We ran r²SCAN+rVV10 on the band of the antisymmetric deformation of CH3 bonded to N (mixed with the umbrella of CH3 bonded to N; 15 modes per cell) at the reacting site after the step Hf(NMe2)4 → Hf(NMe2)3* + NMe2* on bare Al(111) (1.1 nm² cell) (remark: such values missed their lab check in r2SCAN+rVV10; the product may have lower forms) and found that its position of the band's lowest-lying mode in the harmonic approximation is 1433 cm^-1 and its maximum harmonic wavenumber among the band's modes is 1505 cm^-1.
We ran r²SCAN+rVV10 on the band of the Si-O stretch of OH bonded to Hf and Si (mixed with the torsion of OH bonded to Si; 2 modes per cell) at the reacting site before the step Hf-O-H* + Hf(NMe2)4 → Hf-O-Hf(NMe2)3* + HNMe2 (earlier: HfCl4 binds at O-H and loses Cl as HCl, then H2O replaces the grafted group's Cl with OH, releasing HCl (three times)) on α-cristobalite SiO2(101) with 4.9 single silanols per nm² (1.6 nm² cell) (remark: such values missed their lab check in r2SCAN+rVV10) and found that its position of the band's lowest-lying mode in the harmonic approximation is 839 cm^-1, its maximum harmonic wavenumber among the band's modes is 857 cm^-1, its harmonic vibrational wavenumber for light polarised along the surface normal is 856 cm^-1 and its IR frequency in the harmonic approximation, with the E-field along the surface is 842 cm^-1.
We ran r²SCAN+rVV10 on the band of the bend of NH bonded to three Al (the 4th highest in wavenumber of 4 such; 2 modes per cell) at the reacting site before the step N-H* + N-Hf(NH2)3* → (N)2Hf(NH2)2* + NH3 (earlier: HfCl4 binds at N-H and loses Cl as HCl, then NH3 replaces the grafted group's Cl with NH2, releasing HCl (three times)) on AlN(10-10) with 1 ML NH<sub>2</sub> atop surface Al and 1 ML H atop surface N (one per site) (in-plane cell area of 0.9 nm²) and found that its position of the band's lowest-lying mode in the harmonic approximation is 883 cm^-1 and its maximum harmonic wavenumber among the band's modes is 890 cm^-1.
We ran r²SCAN+rVV10 on the band of the Si-N stretch of NH2 bonded to Si (mixed with the motion of the slab's own bonds; 6 modes per cell) on Si<sub>3</sub>N<sub>4</sub> (amorphous, surface NH<sub>2</sub>: 4.3 nm⁻², surface NH: 4.3 nm⁻²) (in-plane cell area of 1.2 nm²) (remark: such values missed their lab check in r2SCAN+rVV10; one small patch, and a learned potential made the glass) and found that its position of the band's lowest-lying mode in the harmonic approximation is 774 cm^-1, its maximum harmonic wavenumber among the band's modes is 850 cm^-1, its harmonic vibrational wavenumber for light polarised along the surface normal is 832 cm^-1 and its IR frequency in the harmonic approximation, with the E-field along the surface is 797 cm^-1.
We ran r²SCAN+rVV10 on the band of the antisymmetric deformation of CH3 bonded to Si (mixed with the antisymmetric deformation of CH3 bonded to Ru and Si; 2 modes per cell) at the reacting site before the step SiMe3* → SiMe2* + Me* (earlier: SiMe3(NMe2) dissociates at its bond to NMe2) on clean (0001) surface of ruthenium (in-plane cell area of 1.0 nm²) (remark: such values missed their lab check in r2SCAN+rVV10) and found that its position of the band's lowest-lying mode in the harmonic approximation is 1432 cm^-1 and its maximum harmonic wavenumber among the band's modes is 1442 cm^-1.
When the band of the bend of GeH bonded to three Ge (2 modes per cell) at the reacting site after the step GeH4(g) → GeH3* + H* (at the two atoms of one dimer (bare Ge and bare Ge)) on bare germanium (001) surface with a 2×1 reconstruction (in-plane cell area of 2.6 nm²) is calculated with r²SCAN+rVV10 (remark: the product may have lower forms), the position of the band's lowest-lying mode in the harmonic approximation is 552 cm^-1 and the maximum harmonic wavenumber among the band's modes is 562 cm^-1.
We ran r²SCAN+rVV10 on the band of the skeletal bend at CH bonded to two C and Hf (mixed with the bend of CH bonded to two C and Hf; the highest in wavenumber of 3 such; 2 modes per cell) at the reacting site after the step Si-H* + Hf(MeCp)2Me(OMe) → Si-Hf(MeCp)2(OMe)* + CH4 on Si(100)-(2×1) with the dangling bond of each dimer atom saturated by H (in-plane cell area of 1.2 nm²) (remark: the product may have lower forms) and found that its position of the band's lowest-lying mode in the harmonic approximation is 863 cm^-1 and its maximum harmonic wavenumber among the band's modes is 868 cm^-1.
When the band of the bend of GeH bonded to three Si (2 modes per cell) at the reacting site after the step O-H* + HfCl4 → O-HfCl3* + HCl on Si0.5Ge0.5(100), with OH on each dimer's Si and H on its Ge, on alternate sides of the row (1.2 nm² cell) is calculated with r²SCAN+rVV10 (remark: one random arrangement of the alloy; the product may have lower forms), the position of the band's lowest-lying mode in the harmonic approximation is 553 cm^-1 and the maximum harmonic wavenumber among the band's modes is 564 cm^-1.